1. Mo(NtBu)2(NMe2)2 adsorbed on hydroxylated anatase TiO2(001), with 4.7 terminal OH per nm², molecular adsorption, coverage 0.39 nm⁻²: r2SCAN+rVV10 (remark: not checked against measurements; the real surface's reconstruction is left out) E_slab+ads − E_slab − E_ads,free -2.03 eV
2. W(110) (clean surface), 1,2-ethanedithiol adsorbed, simulation cell cross-section 1.13 nm²: RPBE//r2SCAN+rVV10 (remark: not checked against measurements) ΔE_ads for the molecularly adsorbed state (negative = stable) -1.38 eV
3. zinc telluride [F-43m], Se substituting for Te at the (111) coherent twin boundary, twinned by rotation, not reflection, net charge 0: HSE06 on r2SCAN geometries (remark: not checked against measurements) segregation energy at the site closest to the fault plane (negative = bound) 0.004 eV, minimum segregation energy among sites near the fault, negative if attractive 0.001 eV
4. a-Al2O3 (7.2 OH/nm²), full inhibitor layer of trichloro(propyl)silane (bound by Si(nPr)Cl3 + H* → SiC3H7Cl2* + HCl), 1.11 nm² periodic slab, molecular surface concentration 2.7 nm⁻²: ωB97M-V//r2SCAN+rVV10 (remark: r2SCAN+rVV10 missed its lab check on layers' densities and losses; one patch of a glass that a learned potential made; the slab has a lower form) mean per-molecule reaction energy (ΔE) -1.06 eV, reaction energy of putting back the most weakly held molecule -0.98 eV
5. bixbyite indium oxide [Ia-3], sulfur atom occupying an oxygen lattice site (S_O), charge +3, spin 1/2, about C1 symmetry, nucleus: In with 6 O at 2.11 to 2.22 Å, 4.84 Å from the atom with the most spin: DD-PBE0 on HSE06 geometries (remark: this charge is never the stable one; the isotropic part lacks core polarization) ¹¹⁵In isotropic hyperfine constant -69.6 MHz, axial component of the ¹¹⁵In hyperfine tensor, (A∥ − a_iso)/2 2.82 MHz
6. amorphous WO3 with 4.1 OH per nm² (a model of tungsten's native oxide), reaction O-H* + Hf(NMe2)4 → O-Hf(NMe2)3* + HNMe2 (Hf(NMe2)4 = tetrakis(dimethylamido)hafnium) at a full inhibitor layer of trimethoxy(propyl)silane (bound by Si(nPr)(OMe)3 + H* → SiC5H13O2* + CH4O; 2.0 per nm²), less one molecule per cell,, 1.46 nm² cell: r2SCAN+rVV10 (remark: not checked against measurements; one patch of a glass that a learned potential made) reaction energy before product desorption, relative to the separated reactants -2.17 eV, ΔE, separated reactants → separated products -1.52 eV
7. the gas-phase ligand exchange MoI4 + AlH3 → MoHI3 + AlH2I: CCSD(T)//ωB97X-D3(BJ) (remark: not checked against measurements) ΔH of reaction at 298 K -19.1 kJ mol⁻¹
8. F adatom on Mo(111): optB88-vdW//rev-vdW-DF2 (remark: the same calculation in rev-vdW-DF2 missed its lab check) chemisorption or physisorption energy (negative if bound) -5.37 eV, energy of formation from HF(g) and H2(g) -1.57 eV
9. unimolecular gas-phase decomposition of (CF3CO)2O to CF3CO2 + CF3CO, parent molecule: trifluoroacetic anhydride: B2GP-PLYP-D3(BJ)//ωB97X-D3(BJ) (remark: not checked against measurements) bond dissociation energy (BDE) at 0 K 3.76 eV
10. β-Si3N4(0001) with NH2 and NH coverages of 6.0 and 6.0 nm⁻², etch step (*N)2(*NH)GeF + HCl(g) → (*N)2GeClF···*NH2 (HCl adding across the Ge-N back bond (to *NH); Ge in place of the reacting Si atom), supercell cross-section 1.50 nm²: rev-vdW-DF2//r2SCAN+rVV10 (remark: not checked against measurements) reaction energy ΔE_r (product relative to isolated reactants) -0.10 eV
11. bare Ge(111), with adatoms and rest atoms (2×2), surface Ge atom (bonded to 4 Ge; 2.0 Å below the surface's top heavy atom; one of 9 alike): r2SCAN on r2SCAN+rVV10 geometries (remark: the real surface's full reconstruction is left out) Ge Bader charge (ground state) 0.02 e, Bader charge on Ge in the core-hole state, including the charge of the hole -0.33 e
12. In-Zn-O in the amorphous phase (In:Zn at. ratio 1:2), Zn atom (bonded to 4 O; 3.66 Å from the defect) at interstitial H (charge +1; as a hydroxyl; nearest metals Zn at 2.3 Å, In at 2.6 Å, In at 2.8 Å, In at 2.9 Å and Zn at 3.2 Å): HSE06 on r2SCAN geometries (remark: such values missed their lab check; a learned potential made the glass) ⁶⁷Zn quadrupole coupling constant (C_Q) 15.6 MHz
13. Si0.75Ge0.25(001)/SiO2 heterostructure with the Si0.75Ge0.25 epitaxially strained to Si, Si atom (bonded to 4 O at 1.61 to 1.62 Å; 5.9 Å into the amorphous SiO2 from the interface) in a stack: r2SCAN ΔSCF on HSE06 geometries (remark: atoms' shifts narrowly missed their lab check; one small model of the interface; the alloy is an ordered stand-in; the frozen core made Si's shifts 12% too large in test molecules; includes this model's interface dipole) Si 2p chemical shift from the average binding energy in the bulk-like region of the Si0.75Ge0.25 4.26 eV
14. vacancy-compensated Sr-doped Pca2₁ HfO2, Sr on 3.12% of cation sites and vacancies on 1.56% of O sites, (001) thin film, -1% epitaxial strain, one Hf31SrO63 SQS supercell, lowest unconstrained path found for ferroelectric switching of 32 f.u.: r2SCAN (remark: not checked against measurements; the path passes a structure below both polar states) switching barrier E_b 33.8 meV per formula unit
15. otherwise H-covered Ge(001) with a (2×1) reconstruction, reaction Ge2H6(g) → GeH3* + GeH3* (dissociative adsorption; GeH3 goes to the Ge atom and GeH3 to the Si atom) at the two atoms of one dimer (bare Ge and bare Si), periodic surface cell, 2.56 nm²: r2SCAN+rVV10 (remark: this method missed its lab check on barriers; other bonds change too; the product isn't quite the equation's) reverse barrier 1.21 eV
16. two-atom system of uncharged Si and Ca in free space, energy: CM frame, scattering: classical, potential: repulsive part, state: lowest found: scalar-relativistic LDA (remark: not checked against measurements) momentum-transfer cross section at 100 eV 3.29 Å², momentum-transfer cross section at 300 eV 1.83 Å², momentum-transfer cross section at 1000 eV 0.786 Å², momentum-transfer cross section at 3000 eV 0.342 Å²
17. m-ZrO2 (-101) slab in vacuum (P21/c, 8 cation layers), after adsorption of 1 H2O per 35 Å² on each of the two surfaces: r2SCAN+rVV10 (remark: this method missed its lab check) surface energy per unit area (mean of both faces, relative to the crystal and free H2O at 0 K) 0.87 J/m2, reaction energy per H2O taken up by the bare film (negative if exothermic) -1.734 eV
18. two-atom system of uncharged K and As in free space, lowest state identified, spin-unrestricted SCF: scalar-relativistic r2SCAN net unpaired electron count at an internuclear distance of 0.2 Å 2, net unpaired electron count at an internuclear distance of 0.25 Å 2, net unpaired electron count at an internuclear distance of 0.3 Å 2, net unpaired electron count at an internuclear distance of 0.35 Å 2, net unpaired electron count at an internuclear distance of 0.4 Å 2, net unpaired electron count at an internuclear distance of 0.45 Å 2
19. wurtzite aluminum nitride [P63mc], tungsten atom occupying an aluminum lattice site (W_Al), charge state +3, free-carrier scattering neglected, defect concentration 1 × 10²⁰ cm⁻³, directionally averaged: PBEsol (partly with r2SCAN force constants) + T-matrix and Boltzmann transport (remark: the same calculation in r2SCAN missed its lab check on dopants that give free carriers; the defect's scattering is probably a little low) lattice thermal conductivity reduction at room temperature 74 %, additional thermal resistivity at room temperature 9.3 m K/kW
20. amorphous 2:2:1 indium-gallium-zinc oxide, O atom (bonded to 2 Ga and 1 Zn at 1.78 to 1.98 Å), defect-free, melt-quenched sample 5: HSE06 on r2SCAN geometries (remark: such values missed their lab check; a learned potential made the glass) NQCC C_Q for ¹⁷O -4.39 MHz
21. cubic diamond (carbon), substitutional chlorine atom (Cl_C), charge +2, spin 1/2, about C3v symmetry, nucleus: Cl with 4 C at 1.73 to 2.05 Å, part of the defect, 2.05 Å from the atom with the most spin: DD-PBE0 on HSE06 geometries (remark: the isotropic part lacks core polarization) isotropic hyperfine parameter A_iso of chlorine-35 70.8 MHz, b(³⁵Cl) (with A∥ = a + 2b) 27.4 MHz
22. alpha-quartz silica [P3221], sulfur–arsenic defect pair (S_O–As_Si), charge +1, atom: S with 1 As at 2.10 Å and 1 Si at 2.14 Å, part of the defect: PBEsol ΔSCF on r2SCAN geometries (remark: such values missed their lab check, which had only other elements) S 2p core-level shift with respect to S_O in the 0 charge state 2.17 eV
23. elementary step HfNCl2* → HfNCl* + Cl* at the Hf/N-terminated (100) surface of HfN: harmonic transition-state theory on r2SCAN+rVV10//rev-vdW-DF2 (remark: the same calculation in rev-vdW-DF2 missed its lab check on barriers; the program warned about an electronic state) log10 of the forward rate constant in s⁻¹ at 200 °C 2.8, log10 of the forward rate constant in s⁻¹ at 300 °C 4.6, log10 of the forward rate constant in s⁻¹ at 400 °C 5.9, 300 °C reverse rate constant per site at unit coverages, log10(k/s⁻¹) 6.7
24. low-density non-crystalline InGaZnO4 (mass density 5.53 g/cm³), Ga atom (bonded to 4 O at 1.83 to 1.90 Å) (the lower in coupling of 2 such), defect-free, melt-quenched sample 5: r2SCAN (remark: such values missed their lab check; a learned potential made the glass) C_Q(⁷¹Ga) -15.5 MHz, quadrupolar asymmetry parameter η_Q 0.63
25. the reaction SiH3I* → SiH3* + I* on Ni/Si-terminated NiSi(111): RPBE//rev-vdW-DF2 (remark: the saddle is mainly another motion than the bond's breaking) apparent activation barrier, referenced to the gas-phase reactant 0.48 eV
26. Si–Si cleavage step in silicon wet etching by aqueous OH⁻ with N(CH3)4⁺ (cluster model Si(SiH3)(OH)2-SiH3), 3 extra explicit H2O, [preassociated etchant] = 1 M, associative mechanism: ωB97M-V/C-PCM//B3LYP-D4 (remark: this method missed its lab check) G(reactant complex) − G(separated reactants) at 25 °C -35.3 kJ mol⁻¹, free energy of the Si–O bond-forming transition state TS1 relative to the isolated reactants at 25 °C 16.7 kJ mol⁻¹, relative Gibbs energy of intermediate 1 (adduct, 25 °C, separated reactants = 0) -1.3 kJ mol⁻¹, ΔG of the second intermediate vs. separated reactants (bond broken, new group bound to the center, 25 °C) -36.7 kJ mol⁻¹, relative Gibbs energy of the third transition state (hydrogen transfer, 25 °C, separated reactants = 0) -36.9 kJ mol⁻¹, ΔG_PC relative to isolated reactants (T = 25 °C) -137.4 kJ mol⁻¹
27. SiHI2_ads → SiI2_ads + H_ads on silicon-terminated tetragonal WSi2(112): rev-vdW-DF2 (remark: this method missed its lab check; no saddle, as the path falls straight to the products) barrier along the proposed path, relative to the adsorbed reactant 0.26 eV
28. the intermediate in the aqueous cleavage of the Ge-F bond of [GeF5-F]²⁻ by water (helped by HF), 3 further explicit waters, etchant at 1 mol/L, dissociative path; at this point: with the bond broken and nothing in its place: ωB97M-V/SMD//B3LYP-D4 (remark: continuum solvation is poor at so high a charge) central Ge atomic charge (IAO) 1.98 e, leaving-fluorine IAO charge -0.61 e
29. bare RuAl(110) following hydrogen adsorption, 8.0 × 10¹⁴ cm⁻² H added, reaction H(g) → H(surface), 1.00 nm^2 surface supercell: rev-vdW-DF2//r2SCAN+rVV10 (remark: r2SCAN+rVV10 missed its lab check; r2SCAN+rVV10's magnetism here may be an artefact) ΔE_r averaged over coverage from 0 to this value -3.14 eV
30. amorphous 2:1:1 indium-gallium-zinc oxide, Ga atom (bonded to 4 O; 3.86 Å from the defect) at interstitial H (charge -1; as H on metal; nearest metals In at 1.8 Å, Zn at 2.0 Å, In at 2.8 Å, In at 2.9 Å and Ga at 2.9 Å): r2SCAN (remark: not checked against measurements; a learned potential made the glass; usually not the lowest form at this charge; without the cell's charged background, about 0.2 eV higher per unit of positive charge; with the core hole its sign may differ) initial-state Ga 1s core-level binding energy shift relative to the Ga average in the defect-free film 0.22 eV, initial-state Ga 1s core-level binding energy shift relative to the same atom in the defect-free structure -0.14 eV
31. 4-atom Zn cluster on the bare m-HfO2(-111) surface, unreacted with the surface: PBEsol (remark: the same calculation in r2SCAN+rVV10 missed its lab check) energy of the heaped or upright form less the flat-lying form -0.07 eV
32. two-atom system of uncharged In and Xe in free space, lowest-energy electronic solution found, vs. two non-interacting atoms: scalar-relativistic LDA (remark: not checked against measurements) interaction energy at a separation of 0.35 Å 9572.7 eV, interaction energy at a separation of 0.4 Å 6692.9 eV, interaction energy at a separation of 0.45 Å 4845.0 eV, interaction energy at a separation of 0.5 Å 3583.9 eV, interaction energy at a separation of 0.6 Å 2020.2 eV, interaction energy at a separation of 0.7 Å 1186.6 eV